First-principles data

ordered ZnS0.75Se0.25 (P3m1), [11-20] axis strained uniaxially by -1% | GGA-PBEsol | direction-averaged hole mass mh (harmonic mean): 0.364 m₀ | energy relative to the unstrained structure: 0.625 meV atom⁻¹ | uniaxial normal stress (compression negative): -0.907 GPa
Pb3Ti2SnO9 (Pm), biaxial ε∥ = +0.75%, (001) plane | GGA-PBEsol | direction-averaged hole mass mh (harmonic mean): 0.579 m₀ | energy relative to the unstrained structure: 0.885 meV atom⁻¹ | mean in-plane stress σ∥ (positive = tensile): 1.715 GPa
TiSiO4 (Pmc2_1) | GGA-PBE (remark: doubtful) | direction-averaged hole mass mh (harmonic mean): 1.661 m₀
rutile GeO2 (P4_2/mnm), biaxial ε∥ = -1%, (001) plane | LAK | direction-averaged hole mass mh (harmonic mean): 1.327 m₀ | energy relative to the unstrained structure: 2.789 meV atom⁻¹ | mean in-plane stress σ∥ (positive = tensile): -4.227 GPa